Calculated properties

Crystal; Space group; System; Method; Remark; Result
single Na adatom on Ge(100)-(2×1):H (1 H per Ge dimer atom); -; -; r2SCAN+rVV10; "this method missed its lab check on metal adatoms; it lies within the top layers, so is no ordinary adatom; may depend on the cell and k-mesh"; adatom adsorption energy, E_ads = E(slab+atom) − E(slab) − E(atom) -1.095 eV
α-Al2O3; R-3c; Hf on Al's site next to Mg on Al's site, charge +1, spin 1/2, about C1 symmetry, nucleus: Al with 6 O at 1.81 to 2.00 Å, 1.84 Å from the atom with the most spin; DFT-HSE06; the isotropic part lacks core polarization; "principal ²⁷Al hyperfine coupling of smallest magnitude -26.2 MHz; intermediate-magnitude principal value of the ²⁷Al hyperfine tensor -28.7 MHz; largest-magnitude principal value of the ²⁷Al hyperfine tensor -29.1 MHz"
Br-substituted CdTe (F-43m, 3.12% Br occupancy on the Te site, 4.5×10²⁰ cm⁻³); -; neutral dopant repeated periodically, cell clamped at the dopant-free r2SCAN+rVV10 lattice, SO coupling ignored; LAK on r2SCAN geometries; the same calculation in HSE06 missed its lab check; "BM shift (undoped host, RBA, same electron density n) 1.079 eV; m*e,opt of the undoped host in the RBA at matched carrier density 0.356 m_e; unscreened plasma energy Ep for an equal density of conduction electrons in the frozen band structure of the undoped crystal 1.32 eV"
zircon-type ZrSiO4; -; Co at an interstitial site (Co_i); DFT-r2SCAN; -; "QTAIM charge of the Co atom with the defect in the +3 charge state 1.41 e; QTAIM charge of the Co atom with the defect in the +1 charge state 0.85 e; QTAIM charge of the Co atom with the defect in the 0 charge state 0.37 e; QTAIM charge of the Co atom with the defect in the -1 charge state -0.23 e; QTAIM charge of the Co atom with the defect in the -3 charge state -0.52 e"
osmium monosilicide; Pm-3m, cubic; isolated [110] nanowire with a diameter of 0.97 nm, made, modeled as a periodic Os12Si12 cell of 24 atoms; DFT-r2SCAN; this method missed its lab check on elements' work functions; work function 4.58 eV
amorphous In-Zn oxide (In:Zn = 1:1); -; "O atom (bonded to 2 In and 2 Zn; 3.30 Å from the defect) at an O vacancy with one H 4.1 Å away (charge -1; as H on metal; the missing O was bonded to 2 In and 2 Zn; the metals nearest to the vacant site are Zn at 1.6 Å, In at 1.8 Å, In at 2.5 Å, In at 3.1 Å and Zn at 3.3 Å)"; HSE06 on r2SCAN geometries; "such values missed their lab check; a learned potential made the glass; metals trap two of the electrons, and in HSE06 such forms are almost never as stable as charge +1"; oxygen-17 quadrupolar coupling C_Q -2.29 MHz
monoclinic hafnium dioxide; -; Ag atom occupying a Hf lattice site (Ag_Hf), charge 0, spin 1/2, about C1 symmetry, nucleus: Hf with 7 O at 2.04 to 2.26 Å, 2.1 Å from the atom with the most spin; r2SCAN on HSE06 geometries; the isotropic part lacks core polarization; "isotropic hyperfine coupling constant of ¹⁷⁷Hf -20.0 MHz; dipolar ¹⁷⁷Hf hyperfine coupling constant T (A∥ = a_iso + 2T) -0.76 MHz"
In2O3 (Ia-3) with Hf on 1.56% of the In sites (4.8×10²⁰ cm⁻³); -; periodic array of neutral dopants, site beside 6 O, at the undoped r2SCAN lattice, site symmetry 2, no spin-orbit coupling; DFT-r2SCAN; "not checked against measurements; another form is close in energy, and other methods may prefer it"; number of conduction-band electrons per donor 1
H-terminated Si(100)-(2×1) with one H per dimer atom; -; reaction Si-H* + Ga(NMe2)3 → Si-Ga(NMe2)2* + HNMe2 (ligand exchange on a hydrogen-ended surface), simulation box cross-sectional area: 1.18 nm2; r2SCAN+rVV10; -; "TS bond length of the new H-N bond 1.28 angstrom; TS bond length of the new Ga-Si bond 3.80 angstrom; saddle-point distance R(Si···H) of the bond broken in the reaction 1.86 angstrom; saddle-point distance R(Ga···N) of the bond broken in the reaction 1.91 angstrom; lower bound on the imaginary barrier frequency ω‡ 835 cm-1"
amorphous Ga2O3; -; "Ga atom (neighbours O at 1.80, 1.82, 1.82 and 1.88 Å; nearest metal Ga at 2.89 Å; 2.51 Å from the defect) at interstitial H (charge +1; as a hydroxyl; nearest metals Ga at 2.5 Å, Ga at 2.5 Å, Ga at 2.8 Å, Ga at 2.9 Å and Ga at 3.2 Å)"; DFT-r2SCAN; "such values missed their lab check; a learned potential made the glass; includes a lasting rearrangement of the glass"; "⁷¹Ga QCC (C_Q) 20.6 MHz; EFG tensor asymmetry 0.56"
indium gallium zinc oxide; P2/m, monoclinic; vanadium atom occupying a Ga lattice site, Ga and Zn ordered in rows, charge 0, spin 1, about Cs symmetry, nucleus: O with 1 V at 1.89 Å, 2 Zn at 1.98 Å and 1 Ga at 2.15 Å, 1.89 Å from the atom with the most spin; DFT-HSE06; -; local p-channel spin population (PAW-sphere projection) -0.007 electrons
CaF2(111); -; reaction Ca* + 2 F* + 2 CO(g) → Ca vacancy + CaF2(CO)2(g) at a top Ca atom (originally bonded to 7 F), 1.52 nm² cell; r2SCAN+rVV10; not checked against measurements; energy change of the overall reaction per etched atom 5.78 eV
alpha-quartz SiO2; P3221; Hf on Si's site next to S on O's site, charge +3, spin 1/2, about C1 symmetry, nucleus: O with 2 Si at 1.62 to 1.63 Å, 2.78 Å from the atom with the most spin; DD-PBE0 on HSE06 geometries; -; "isotropic hyperfine parameter a for ¹⁷O -19.3 MHz; ¹⁷O anisotropic hfi parameter (A∥ − a)/2 -5.14 MHz; quadrupolar coupling constant χ of oxygen-17 -5.42 MHz; local spin population from Voronoi analysis 0.034 electrons"
interstitial Co in amorphous GeS2; -; charge +2, Fermi level at the gap centre, ⟨lowest-energy site⟩ averaged over the simulation cells; PBEsol on r2SCAN geometries; "not checked against measurements; a learned potential made the glass; the guest binds to a flaw of the glass in some cells"; "solution energy relative to bulk Co 1.89 eV; solution energy (atomic Co reference) -3.93 eV"
loss of neutral acac from PtF(acac) by dissociative electron attachment in the gas phase, forming PtF⁻; -; acac: acetylacetonato; B2GP-PLYP-D3(BJ)//ωB97X-D3(BJ); not checked against measurements; thermodynamic threshold energy at 0 K 1.56 eV
polar orthorhombic (Pca21) ZrO2 with La on 3.12% of the cation sites and H on 1.56% of the anion sites; -; stress-free, one quasi-random Zr31LaO63H cell, uniform polarization reversal with the polar and spacer layers swapping roles; DFT-r2SCAN; not checked against measurements; "ΔEsw (switching barrier) 47.2 meV per formula unit; relative energy of the reversed state (initial state = 0, dopants not redistributed) 14.3 meV per formula unit; ferroelectric polarization Ps along c, half of the total reversal 2P_s 49.4 μC/cm²"
Ir thermal ALD (CpIr(C2H4)2/purge/O3/purge/H2/purge) on Ir(211); -; doses: 10 Pa for 2 s then 100 Pa for 10 s then 100 Pa for 10 s, with 5 s purges; a mean-field microkinetic model on rev-vdW-DF2 (worse than guessing on published processes); "this model missed its lab check; every site acts as a step edge in the model; the precursor already loosens a ligand as it lands; the model has no sink for the precursor's carbon, so any that stays limits growth; the precursor may go on decomposing, so the real window may end far lower; the film may be impure; by-products leave only because the model's crowding weakens their binding; the window has gaps"; onset temperature of the ALD window in a scan from 50 to 400 °C 75 °C
P substituting for Al at the coincidence interface of NiAl(110) with N-terminated wurtzite AlN(000-1); -; one impurity atom per 0.93 nm², near-coincidence match of 8:11 surface cells, in-plane rotation 12.4°, misfit accommodated by straining AlN 3.7% and -2.7%; DFT-r2SCAN; "this method missed its lab check; an idealized interface, with no sites tried inside the AlN; the conductor would break within itself first"; "Rice-Wang change in work of separation per solute atom, solute on the NiAl fracture surface (negative if embrittling) -0.73 eV; areal change in work of separation caused by the solute (negative if embrittling), solute on the NiAl fracture surface -0.13 J m⁻²"
wurtzite GaN; P63mc; interstitial N next to interstitial N, charge 0, C1 symmetry, local vibrational mode: the highest of 7 found about its light atoms, shared by the defect's N and N; DFT-r2SCAN; -; change in harmonic vibrational wavenumber upon ¹⁵N labeling of both ¹⁴N atoms in the defect -52.5 cm-1
zinc-blende InP; F-43m; Na on In's site, charge -1, spin 1/2, about C3v symmetry, nucleus: In with 4 P at 2.50 to 2.58 Å, 5.17 Å from the atom with the most spin, mean of 6 alike; DD-PBE0 on HSE06 geometries; -; local spin population from Voronoi analysis 0.000 electrons
rutile germanium oxide; P42/mnm, tetragonal; missing O atom (v_O), spin-polarized, total moment 0 μB at charge state +2 and 1 μB at charge state +1; DFT-HSE06; "one charge is never the lowest (negative U); such barriers missed their lab check, and real ones can be far lower"; classical thermal barrier for hole capture from the 1D configuration-coordinate model, starting charge state +1 0.38 eV
titanium silicocarbide; P63/mmc, hexagonal; Mn atom occupying a Si lattice site (Mn_Si); optB86b-vdW on r2SCAN geometries; -; Mn site moment, m(Mn) 2.80 μ_B
a free-standing (001) film of 6 cation layers cut from monoclinic (P21/c) HfO2; -; 2×1 cell, bare, doped with 1 Nb for Hf and 1 N for O per 53 Å² cell, dopants in the second cation layer; r2SCAN+rVV10; not checked against measurements; "min. Nb–N dist. 1.92 angstrom; average change in bond vectors far from the dopants 0.01 angstrom"
gas-phase silylation Rh(EtCp)(cod) + SiH4 → Rh(SiH3)(cod) + EtCpH; -; EtCpH: 1-ethylcyclopentadiene, cod: 1,5-cyclooctadiene; ωB97M-V//ωB97X-D3(BJ); -; "Eckart tunnelling factor κ at 100 °C for the highest TS 1; Eckart tunnelling factor κ at 200 °C for the highest TS 1; Eckart tunnelling factor κ at 300 °C for the highest TS 1; Eckart tunnelling factor κ at 400 °C for the highest TS 1"
aqueous hydrolytic cleavage of the Si–Si bond of SiH3–SiH3 by water, a molecular cluster model of silicon; -; cluster-continuum, 1 added explicit waters, pure H2O, direct pathway without adduct intermediate; r2SCAN-D4/SMD//B3LYP-D4; this method missed its lab check; "relative Gibbs energy of the pre-reactive complex (25 °C, separated reactants as zero) 19.4 kJ mol⁻¹; Gibbs free energy of the TS relative to separated reactants, Si-O formation with Si-Si cleavage and H transfer, at 25 °C 149.9 kJ mol⁻¹; Gibbs free energy of the product complex relative to the separated reactants at 25 °C -52.0 kJ mol⁻¹"
a Si vacancy near the interface of Al2O3 on 4H-SiC(0001); -; 1.4 Å into the 4H-SiC from interface 2, the C face, (000-1), of 4H-SiC against Al2O3, at a site bonded to 4 C, Fermi level at the VBM of 4H-SiC, against Si; HISS; "one site in one model; the defect moves or rebonds away from this site; includes a wider rearrangement of the stack; not converged with the cell's size; not checked against measurements"; formation energy of the defect with charge q = +2 -2.04 eV
Ru(0001) surface with a 1/4 ML p(2×2) oxygen adlayer in hcp hollow sites; -; "surface Ru atom (bonded to 9 Ru, and to Cl and W of the adsorbate; 1.1 Å below the adsorbate-free surface's top heavy atom) beside reacted WCl6 (split into Cl4W (on O and Ru) and 2 × Cl (on Ru)), coverage = 0.99/nm2"; r2SCAN on r2SCAN+rVV10 geometries; other products may be lower; "initial-state Bader charge of Ru (no core hole) 0.05 e; final-state Bader charge of Ru, including the core-hole charge -0.23 e"
AlN(0001), with OH on three in four of the top Al atoms and H2O on the rest; -; "F atom (no bond to the surface; accepting 3 H bonds from O) of reacted HF (split into F (with no bond to the surface) and H (on O)), coverage 1.00 per nm²"; r2SCAN ΔSCF on r2SCAN+rVV10 geometries; "its lab check passed, but had no case like this; the slab has an unscreened polarization field; the surface is metastable, as it has a lower form; the slab's own field lowers the top's lines by roughly 0.55 eV against the substrate's; other products may be lower"; F 1s binding energy (referenced to the vacuum level of the adsorbate-free surface, calibrated to one measured line) 689.23 eV
dissociation of adsorbed Si3H8 into adsorbed SiH3SiHSiH3 and H on the F-covered, Si-terminated NbSi2(10-12) surface (16.3 F nm⁻²); -; slab area 1.53 × 10⁻¹⁴ cm² per cell; harmonic transition-state theory on optB88-vdW//rev-vdW-DF2; "the same calculation in rev-vdW-DF2 missed its lab check on clean surfaces' barriers; the surface itself rearranges; the layer rearranges into a lower form than its reference; it may split as it lands; the layer has a lower arrangement that the search missed; counts from the reactant's rearranged layer; may include a further rebuilding of the surface"; "log10 k_fwd (s⁻¹) at 200 °C 1.1; log10 k_fwd (s⁻¹) at 300 °C 3.1; log10 k_fwd (s⁻¹) at 400 °C 4.5"
copper dialuminide; I4/mcm, tetragonal; (101)-oriented surface, C16, 18.7 Å slab model, p(1×1), relaxed, layer spacing d = 1.20 Å at the cleavage plane, both terminations Al, Al lying 0.66 Å under the highest surface atom; DFT-r2SCAN; -; "outward displacement from the ideal bulk position -0.13 angstrom; lateral displacement relative to the bulk-terminated position 0.10 angstrom; Bader effective charge Q 0.79 e; minimum Al-Cu distance 2.493 angstrom"
pristine Co(0001) surface; -; reaction TiCl4 → TiCl3* + Cl* (dissociative adsorption), slab model with a 0.84 nm² lateral cell; RPBE//r2SCAN+rVV10; not checked against measurements; "adsorption energy before reaction (negative if bound) -0.38 eV; ΔE_rxn from the separated reactants to the product -0.44 eV; reaction energy ΔE, separated reactants → product, at the most favorable site found -0.56 eV"
amorphous oxide of Ga and Zn in the atomic ratio 1:5; -; "O atom (bonded to 1 Ga and 3 Zn; 2.71 Å from the defect) at an O vacancy holding one H (charge +1; as H on metal; the missing O was bonded to 1 Ga and 2 Zn; nearest metals Zn at 1.7 Å, Zn at 1.9 Å, Ga at 2.4 Å, Zn at 2.8 Å and Zn at 2.8 Å)"; LAK on r2SCAN geometries; "such values missed their lab check; a learned potential made the glass"; oxygen-17 quadrupolar coupling C_Q -2.85 MHz